DFT results

[r²SCAN] Sc3VPt12 (space group P4/mmm): scandium 3d occupation number per atom = 1.9, centre of gravity of the occupied Sc 3d states with respect to the Fermi energy = -3.19 eV, vanadium 3d occupation number per atom = 3.7, centre of gravity of the occupied V 3d states with respect to the Fermi energy = -2.29 eV, platinum 5d occupation number per atom = 8.9, centre of gravity of the occupied Pt 5d states with respect to the Fermi energy = -3.53 eV
[r²SCAN] Ni2TaB4 (space group Immm, #71): tantalum 5d occupation number per atom = 4.0, centre of gravity of the occupied Ta 5d states with respect to the Fermi energy = -4.90 eV, nickel 3d occupation number per atom = 8.7, centre of gravity of the occupied Ni 3d states with respect to the Fermi energy = -2.81 eV, boron 2p occupation number per atom = 2.6, centre of gravity of the occupied B 2p states with respect to the Fermi energy = -5.89 eV
[r²SCAN] Ti6GaSb (space group Pm-3): titanium 3d occupation number per atom = 3.0, centre of gravity of the occupied Ti 3d states with respect to the Fermi energy = -1.28 eV, gallium 4s occupation number per atom = 1.2, centre of gravity of the occupied Ga 4s states with respect to the Fermi energy = -6.93 eV, gallium 4p occupation number per atom = 2.9, centre of gravity of the occupied Ga 4p states with respect to the Fermi energy = -2.36 eV
[r²SCAN] Co5Si3 (space group P63/mcm, #193): cobalt 3d occupation number per atom = 8.0, centre of gravity of the occupied Co 3d states with respect to the Fermi energy = -2.59 eV, silicon 3p occupation number per atom = 3.0, centre of gravity of the occupied Si 3p states with respect to the Fermi energy = -5.20 eV
[r²SCAN+rVV10] YCaCsCl6 (space group P312, #149): cesium 5p occupation number per atom = 6.0, normalized first moment of the occupied Cs 5p projected density of states about the VBM = -5.32 eV, yttrium 4d occupation number per atom = 1.6, chlorine 3p occupation number per atom = 5.6, normalized first moment of the occupied Cl 3p projected density of states about the VBM = -0.78 eV
[r²SCAN+rVV10] Ga2Ba3Sb4 (space group C2/c, #15): barium 5p occupation number per atom = 6.0, normalized first moment of the occupied Ba 5p projected density of states about the VBM = -13.95 eV, gallium 4s occupation number per atom = 1.2, normalized first moment of the occupied Ga 4s projected density of states about the VBM = -6.86 eV, gallium 4p occupation number per atom = 2.1, antimony 5s occupation number per atom = 1.6
[r²SCAN] AlGa3Ru4 (space group Pmmm, #47): aluminum 3p occupation number per atom = 1.9, centre of gravity of the occupied Al 3p states with respect to the Fermi energy = -3.88 eV
[r²SCAN+rVV10] In2AgSe4 (space group P-42m, #111): silver 4d occupation number per atom = 9.7, centre of gravity of the occupied Ag 4d states with respect to the Fermi energy = -3.45 eV, indium 5s occupation number per atom = 1.0, centre of gravity of the occupied In 5s states with respect to the Fermi energy = -5.95 eV, indium 5p occupation number per atom = 1.6, selenium 4p occupation number per atom = 4.5
[r²SCAN] GaNi4La2Sb3 (space group P-4m2, #115): lanthanum 5d occupation number per atom = 2.3, centre of gravity of the occupied La 5d states with respect to the Fermi energy = -2.62 eV, lanthanum 4f occupation number per atom = 0.2, centre of gravity of the occupied La 4f states with respect to the Fermi energy = -1.79 eV, nickel 3d occupation number per atom = 8.9, centre of gravity of the occupied Ni 3d states with respect to the Fermi energy = -1.85 eV
[r²SCAN] Ag2RhSr5 (space group C2/c, #15): rhodium 4d occupation number per atom = 9.2, centre of gravity of the occupied Rh 4d states with respect to the Fermi energy = -1.56 eV, silver 4d occupation number per atom = 9.9, centre of gravity of the occupied Ag 4d states with respect to the Fermi energy = -4.96 eV
[r²SCAN] AgCuPO4 (space group P21/c): oxygen 2p occupation number per atom = 5.1, normalized first moment of the occupied O 2p projected density of states about the VBM = -4.12 eV
[r²SCAN] InMnYS3 (space group Pnma, #62): yttrium 4d occupation number per atom = 1.7, manganese 3d occupation number per atom = 5.3, normalized first moment of the occupied Mn 3d projected density of states about the VBM = -2.96 eV, indium 5s occupation number per atom = 1.7, normalized first moment of the occupied In 5s projected density of states about the VBM = -3.45 eV, indium 5p occupation number per atom = 1.2
[r²SCAN] BaAg4Sb2 (space group P42/mnm): barium 5p occupation number per atom = 6.0, centre of gravity of the occupied Ba 5p states with respect to the Fermi energy = -13.54 eV, silver 4d occupation number per atom = 9.9, centre of gravity of the occupied Ag 4d states with respect to the Fermi energy = -4.82 eV, antimony 5s occupation number per atom = 1.8, centre of gravity of the occupied Sb 5s states with respect to the Fermi energy = -9.39 eV
[r²SCAN+rVV10] FrHCl2 (space group Immm, #71): hydrogen 1s occupation number per atom = 0.5, normalized first moment of the occupied H 1s projected density of states about the VBM = -4.39 eV, chlorine 3p occupation number per atom = 5.6, normalized first moment of the occupied Cl 3p projected density of states about the VBM = -0.68 eV
[r²SCAN+rVV10] Rh2SeSBr2 (space group Cm, #8): rhodium 4d occupation number per atom = 7.9, normalized first moment of the occupied Rh 4d projected density of states about the VBM = -2.48 eV, selenium 4p occupation number per atom = 4.1, normalized first moment of the occupied Se 4p projected density of states about the VBM = -3.54 eV, sulfur 3p occupation number per atom = 4.2, normalized first moment of the occupied S 3p projected density of states about the VBM = -3.73 eV
[r²SCAN+rVV10] IrSrBa (space group P21/m, #11): barium 5p occupation number per atom = 6.0, centre of gravity of the occupied Ba 5p states with respect to the Fermi energy = -14.35 eV, iridium 5d occupation number per atom = 8.3, centre of gravity of the occupied Ir 5d states with respect to the Fermi energy = -2.78 eV
[r²SCAN] Sn4InCu3Sr2 (space group P-4m2, #115): copper 3d occupation number per atom = 9.8, centre of gravity of the occupied Cu 3d states with respect to the Fermi energy = -3.08 eV, indium 5s occupation number per atom = 1.1, centre of gravity of the occupied In 5s states with respect to the Fermi energy = -6.51 eV, indium 5p occupation number per atom = 2.3, centre of gravity of the occupied In 5p states with respect to the Fermi energy = -3.84 eV
[r²SCAN] HfCoB4 (space group Pbam): hafnium 5d occupation number per atom = 2.9, centre of gravity of the occupied Hf 5d states with respect to the Fermi energy = -4.78 eV, cobalt 3d occupation number per atom = 7.8, centre of gravity of the occupied Co 3d states with respect to the Fermi energy = -2.71 eV, boron 2p occupation number per atom = 2.6, centre of gravity of the occupied B 2p states with respect to the Fermi energy = -5.82 eV
[r²SCAN+rVV10] AgYBaTe2S (space group Cmcm, #63): silver 4d occupation number per atom = 9.8, normalized first moment of the occupied Ag 4d projected density of states about the VBM = -4.14 eV, barium 5p occupation number per atom = 6.0, normalized first moment of the occupied Ba 5p projected density of states about the VBM = -13.16 eV, yttrium 4d occupation number per atom = 1.9, tellurium 5s occupation number per atom = 1.8
[r²SCAN] AgCa3O4 (space group Cmmm, #65): silver 4d occupation number per atom = 9.5, normalized first moment of the occupied Ag 4d projected density of states about the VBM = -3.19 eV, oxygen 2p occupation number per atom = 5.3, normalized first moment of the occupied O 2p projected density of states about the VBM = -2.08 eV
[r²SCAN] Mo4UCaO16 (space group P2/c, #13): oxygen 2p occupation number per atom = 4.7, normalized first moment of the occupied O 2p projected density of states about the VBM = -2.32 eV
[r²SCAN] SrTl2P2O6 (space group C2/m, #12): oxygen 2p occupation number per atom = 5.0, normalized first moment of the occupied O 2p projected density of states about the VBM = -2.87 eV
[r²SCAN] BaPbSi2O6 (space group Cmcm): silicon 3p occupation number per atom = 0.9, normalized first moment of the occupied Si 3p projected density of states about the VBM = -4.60 eV, oxygen 2p occupation number per atom = 5.2, normalized first moment of the occupied O 2p projected density of states about the VBM = -2.61 eV
[r²SCAN] RhPt (space group P4/mmm): rhodium 4d occupation number per atom = 8.2, centre of gravity of the occupied Rh 4d states with respect to the Fermi energy = -2.82 eV, platinum 5d occupation number per atom = 8.8, centre of gravity of the occupied Pt 5d states with respect to the Fermi energy = -3.89 eV
[r²SCAN] Pt4Sc3Y2 (space group P21/c, #14): yttrium 4d occupation number per atom = 2.0, centre of gravity of the occupied Y 4d states with respect to the Fermi energy = -2.80 eV, scandium 3d occupation number per atom = 1.8, centre of gravity of the occupied Sc 3d states with respect to the Fermi energy = -2.63 eV, platinum 5d occupation number per atom = 9.0, centre of gravity of the occupied Pt 5d states with respect to the Fermi energy = -3.78 eV
[r²SCAN] Zn8Cu2Pt (space group Imm2, #44): platinum 5d occupation number per atom = 9.4, centre of gravity of the occupied Pt 5d states with respect to the Fermi energy = -3.57 eV, copper 3d occupation number per atom = 9.8, centre of gravity of the occupied Cu 3d states with respect to the Fermi energy = -3.35 eV, zinc 3d occupation number per atom = 10, centre of gravity of the occupied Zn 3d states with respect to the Fermi energy = -7.73 eV
[r²SCAN+rVV10] SnGeS2 (space group P21/m, #11): sulfur 3p occupation number per atom = 4.5, normalized first moment of the occupied S 3p projected density of states about the VBM = -3.46 eV
[r²SCAN] RhRuScSi2 (space group I-4m2, #119): silicon 3p occupation number per atom = 2.9, centre of gravity of the occupied Si 3p states with respect to the Fermi energy = -3.99 eV
[r²SCAN+U] VSc2O5 (space group C2, #5): scandium 3d occupation number per atom = 1.2, normalized first moment of the occupied Sc 3d projected density of states about the VBM = -4.39 eV, vanadium 3d occupation number per atom = 2.9, normalized first moment of the occupied V 3d projected density of states about the VBM = -4.11 eV, oxygen 2p occupation number per atom = 4.9, normalized first moment of the occupied O 2p projected density of states about the VBM = -4.12 eV
[r²SCAN] Sn3AlAu4Ba2 (space group P-4m2, #115): tin 5s occupation number per atom = 1.6, centre of gravity of the occupied Sn 5s states with respect to the Fermi energy = -7.38 eV, tin 5p occupation number per atom = 3.2, centre of gravity of the occupied Sn 5p states with respect to the Fermi energy = -2.82 eV
[r²SCAN+rVV10] C8H20CdI4N2 (space group P2/c, #13): carbon 2p occupation number per atom = 3.0, normalized first moment of the occupied C 2p projected density of states about the VBM = -6.00 eV, iodine 5p occupation number per atom = 5.7, normalized first moment of the occupied I 5p projected density of states about the VBM = -0.80 eV
[r²SCAN] YPd2Sn (space group P21/m): tin 5p occupation number per atom = 2.9, centre of gravity of the occupied Sn 5p states with respect to the Fermi energy = -3.06 eV